DFT results

Task: estimate the mTASK result for Cr_Zr in scheelite-type ZrSiO4 (1/8 substitution).
Answer: net spin moment of the cell 2.009 μB and largest spin moment on one atom 2.759 μB

Q: What does MACE-MPA-0 (machine-learned potential) give for rhombohedral ZnK4Sb2(11-20) surface (space group R-3m) (t_film = 8.9 Å)?
A: The surface energy is 0.25 J/m².

Task: estimate the HISS result for P substituting for S in Be2Zn3SSe4 (space group I-4m2) (1 in 5).
Answer: calculated widest gap near the Fermi level 2.008 eV, calculated gap between filled and empty levels 1.095 eV, net spin moment of the cell 1 μB and largest spin moment on one atom 0.371 μB

Q: What does HSE06 give for monoclinic Zn3BeSeTe3 (space group Cm)?
A: The energy of formation is -0.62 eV per atom.

Q: What does MS1 give for tetragonal La2H5(1 1 0) surface (space group I4_1/amd) (t_film = 9.7 Å)?
A: The density of states within about 0.2 eV of the Fermi level is 0.206 states/eV per atom.

Task: estimate the PBEsol result for a (001) film of NbGaF6 (about 13 Å thick (on the ordered crystal's own axes), with Br for the outermost F).
Answer: calculated smallest direct gap 2.836 eV

Task: estimate the r2SCAN result for Y2VO5 (space group C2/c).
Answer: largest spin moment on one atom 0.754 μB

Task: estimate the HSE06 result for rhombohedral AuFeSr2O6(11-20) surface (space group R-3) (t_film = 11.2 Å) (remark: not the ground state).
Answer: ionization potential 6.81 eV